H interstitial near the amorphous Al2O3/amorphous InGa3Zn2O8 interface, amorphous InGa3Zn2O8 layer, 6.4 Å away from interface 1, bonded to 1 oxygen when the charge is +1 and to 2 zinc when it is -1, Fermi level at the top of the valence band of amorphous InGa3Zn2O8, with respect to H2 molecules by r²SCAN (remark: one site in one model; not checked against measurements) -> ΔEf, charge state +1 -2.45 eV, ΔEf, charge state -1 2.66 eV